Computed values

Q: What does optB88-vdW give for HfRh4Zn2Si in P4/mmm, No. 123?
A: The atomic volume is 14.3 Å³/atom.

Task: estimate the PET-OMAD-S (machine-learned potential) result for β-brass (CuZn) in Pm-3m (-1.5% biaxial strain in the (111) plane) (remark: without LO-TO splitting).
Answer: ω_max(Γ) 224 1/cm

Task: estimate the PET-OMAD-S (machine-learned potential) result for SnGeC4 in Cm, No. 8.
Answer: E_f 0.78 eV atom⁻¹

Q: What does MACE-MPA-0+D3(BJ) (machine-learned potential) give for PbBiTe3 in P-31m (remark: doubtful: it relaxed to a cell whose proportions differ from the given one's by over 8%)?
A: The frequency of the lowest Γ-point optical mode (negative values denote imaginary frequencies) is -30.30 1/cm.

Task: estimate the OFR2 result for TaZn7 in Fm-3m (-1.5% uniaxial strain along [111]).
Answer: atomic volume 14.5 Å³/atom

Task: estimate the hybrid DFT (HSE06) result for HgZn2Te3 in Cc.
Answer: E_f -0.50 eV atom⁻¹

Task: estimate the PET-OMAD-S (machine-learned potential) result for Mg2Zn2CdSe4Te in Cm, No. 8 (Cm order with 47% unlike pairs).
Answer: E_f -0.76 eV atom⁻¹

Task: estimate the MS-PBEl result for MoPt2 in Immm, No. 71 (+2% biaxial strain in the (010) plane, other dimensions held).
Answer: DOS near E_F (about ±0.2 eV) 0.610 states/eV per atom, ⟨v_F⟩ 5.302 10⁵ m/s, elastic strain energy 23.63 meV/atom and mean biaxial stress (tension positive) 12.10 GPa

Q: What does DFT (r2SCAN) give for Pd2Se in P63/mmc?
A: The DOS near E_F (about ±0.2 eV) is 0.549 states/eV per atom.

Task: estimate the vdW-DF-cx result for ZnInSiN3 in Cc.
Answer: calculated E_g^dir 2.064 eV

Task: estimate the AM05 result for Sn4Zn2S3Se3 in C2/m, No. 12 (at 4.5 GPa).
Answer: DOS near E_F (about ±0.4 eV) 0.140 states/eV per atom

Q: What does r2SCAN+rVV10 give for SnNi2SeS2 in C2/m, No. 12?
A: The DOS near E_F (about ±0.4 eV) is 0.522 states/eV per atom.